We ran GGA-PBEsol on ordered Cs1.5Li1.5Sb in R-3m and found that its lowest zone-center optical phonon frequency (negative if imaginary) is 31.53 cm-1, its average high-frequency dielectric constant is 6.341 and its zero-frequency electronic refractive index (directional average) is 2.518.
We ran GGA-PBEsol on AuMgZn2 in I4/mmm and found that its lowest zone-center optical phonon frequency (negative if imaginary) is 108.6 cm-1, its basal-plane resistivity due to electron-phonon scattering at 300 K is 5.497 μΩ·cm, its e-ph resistivity at 300 K (I ∥ c) is 10.77 μΩ·cm, its electron-phonon coupling constant λ is 0.257 and its electronic mean free path ℓ at 300 K is 20.53 nm.